| Formula | Symmetry | System | Functional | Result |
|---|---|---|---|---|
| VTiW2O8 | #25 | neutral vacancy on the W sublattice (v_W) (site 2 of 2), 24-atom supercell | WC | average DOS within approximately ±0.4 eV of the Fermi level 0.271 states/eV per atom; DOS spin polarization near EF 27.04 %; M_tot per cell 2.847 μB; maximum local spin moment 0.961 μB |
| AlZnAgSc | #216 | - | rev-vdW-DF2 | average DOS within approximately ±0.4 eV of the Fermi level 0.326 states/eV per atom |
| BiGaSr4 | #15 | - | r2SCAN+SOC | average DOS within approximately ±0.4 eV of the Fermi level 0.650 states/eV per atom |
| Co6BaAs4 | #139 | - | r2SCAN+SOC | average DOS within approximately ±0.4 eV of the Fermi level 0.615 states/eV per atom |